First-principles data

At the HSEsol level, orthorhombic As<sub>3</sub>GaIn<sub>2</sub> (C222<sub>1</sub>, no. 20) shows a computed direct gap E<sub>g</sub>,dir of 0.540 eV.
According to HSE06 hybrid DFT, trigonal At<sub>3</sub>CsK<sub>2</sub>(10-10) surface (P-3m1, no. 164) (9.0 Å slab) has a computed direct gap E<sub>g</sub>,dir of 3.113 eV.
According to DFT (PBEsol), the (010) surface of Pb3SnS4 (C2/m) (4.1 Å film) has a computed direct gap E<sub>g</sub>,dir of 1.656 eV.
At the DFT-LDA level, trigonal Br<sub>6</sub>GeRbSc(11-20) surface (P312, no. 149) (14.0 Å slab) shows a computed direct gap E<sub>g</sub>,dir of 2.649 eV.
According to HSE06+D3(BJ), a two-dimensional (2D) nanosheet of monoclinic Br<sub>2</sub>ClY (C2/m, no. 12) (3L) has a computed direct gap E<sub>g</sub>,dir of 5.205 eV.
According to HSE06 hybrid DFT, SrPtO3 (R-3) has a computed direct gap E<sub>g</sub>,dir of 3.072 eV and a directionally averaged hole effective mass (harmonic mean) of 3.091 m₀.
According to HSE12s+SOC, alpha-Rb<sub>2</sub>Te(001) surface (10.9 Å slab) has a computed direct gap E<sub>g</sub>,dir of 2.083 eV.
At the PBEsol+D3(BJ) level, rhombohedral Se<sub>2</sub>Te (R-3m, no. 166) (remark: doubtful: the gap is so narrow that the bands may be crossed or inverted) shows a computed direct gap E<sub>g</sub>,dir of 0.130 eV.
At the HSE06 hybrid DFT level, the (100) surface of MgZn4S4Se (Imm2) (5.8 Å film) shows a computed direct gap E<sub>g</sub>,dir of 3.132 eV.
According to r2SCAN meta-GGA, rhombohedral CdPb<sub>3</sub>Te<sub>4</sub>(11-20) surface (R-3m, no. 166) (9.0 Å slab) has a computed direct gap E<sub>g</sub>,dir of 1.263 eV.
According to HSE06 hybrid DFT, rhombohedral Na<sub>2</sub>O<sub>6</sub>TeTi(11-20) surface (R-3, no. 148) (10.8 Å slab) has a computed direct gap E<sub>g</sub>,dir of 3.806 eV.
At the HSE06 hybrid DFT level, a thin (11-20)-oriented layer of In<sub>4</sub>P<sub>3</sub>Sb (thickness ≈ 11 Å, indexed as {110} in the underlying cubic cell) shows a computed direct gap E<sub>g</sub>,dir of 1.409 eV.
At the r2SCAN+SOC level, the (010) surface of In5N2AsSb2 (Cm) (6.0 Å film) shows a computed direct gap E<sub>g</sub>,dir of 0.664 eV.
According to HSE06 hybrid DFT, monoclinic Pb<sub>7</sub>S<sub>3</sub>Se<sub>4</sub> (C2/m, no. 12) has a computed direct gap E<sub>g</sub>,dir of 0.800 eV.
At the WC level, cubic F<sub>6</sub>GeSr (Fm-3m, no. 225) shows a computed direct gap E<sub>g</sub>,dir of 6.264 eV.
According to HSE06 hybrid DFT, trigonal F<sub>6</sub>Na<sub>2</sub>Th(11-20) surface (P-31m, no. 162) (11.3 Å slab) has a computed direct gap E<sub>g</sub>,dir of 8.186 eV.
At the sX-LDA level, CsNa2Bi (P-3m1) (remark: doubtful: the gap is so narrow that the bands may be crossed or inverted) shows a computed direct gap E<sub>g</sub>,dir of 0.130 eV.
According to HSE06 hybrid DFT, a two-dimensional (2D) nanosheet of rhombohedral At<sub>2</sub>Pb (R-3m, no. 166) (1 monolayer) has a computed direct gap E<sub>g</sub>,dir of 3.056 eV.
At the r2SCAN+D3(BJ) level, BiSb5SeTe8 (Cm) shows a computed direct gap E<sub>g</sub>,dir of 0.449 eV.
According to HSE06+D3, a two-dimensional (2D) nanosheet of orthorhombic ClScSe (Pmmn, no. 59) (1 monolayer) has a computed direct gap E<sub>g</sub>,dir of 2.560 eV and a directionally averaged hole effective mass (harmonic mean) of 0.355 m₀.
According to HLE17, monoclinic Mg<sub>2</sub>N<sub>3</sub>Ta(110) surface (C2/c, no. 15) (9.9 Å slab) has a computed direct gap E<sub>g</sub>,dir of 2.490 eV.
According to r2SCAN meta-GGA, the (100) surface of Mg2CdZnO4 (I-42m) (9.4 Å film) has a computed direct gap E<sub>g</sub>,dir of 0.330 eV.
According to HSEsol, tetragonal Br<sub>6</sub>Rb<sub>2</sub>Te(101) surface (I4/m, no. 87) (6.2 Å slab) has a computed direct gap E<sub>g</sub>,dir of 3.255 eV.
According to TM, orthorhombic Cl<sub>2</sub>LiO<sub>4</sub>Sb<sub>3</sub> (Amm2, no. 38) has a computed direct gap E<sub>g</sub>,dir of 2.578 eV.
At the HSEsol level, tetragonal BLiMgN<sub>2</sub>(100) surface (I-4m2, no. 119) (11.3 Å slab) shows a computed direct gap E<sub>g</sub>,dir of 3.634 eV.
According to MS-PBEl, TiMo2S6 (Cm) (remark: doubtful: the gap is so narrow that the bands may be crossed or inverted) has a computed direct gap E<sub>g</sub>,dir of 0.240 eV.
According to N12-SX, a sheet of Hf3ZrS8 (R-3m) (2 layers) has a computed direct gap E<sub>g</sub>,dir of 2.032 eV.
According to HISS+SOC, BaSrSi (Pnma) has a computed direct gap E<sub>g</sub>,dir of 0.498 eV and a directionally averaged hole effective mass (harmonic mean) of 0.245 m₀.
At the WC level, orthorhombic CaPb<sub>4</sub>S<sub>5</sub> (Immm, no. 71) shows a computed direct gap E<sub>g</sub>,dir of 0.859 eV.
At the HSE06 hybrid DFT level, tetragonal AlAuS<sub>2</sub> (P4<sub>2</sub>/m, no. 84) shows a computed direct gap E<sub>g</sub>,dir of 4.761 eV.
According to HSE03, monoclinic Ge<sub>2</sub>SeSnTe<sub>2</sub> (Cm, no. 8) has a computed direct gap E<sub>g</sub>,dir of 0.361 eV.
According to HSE06 hybrid DFT, the (11-20) surface of SrIrGaO6 (P312) (10.3 Å film) has a computed direct gap E<sub>g</sub>,dir of 0.906 eV.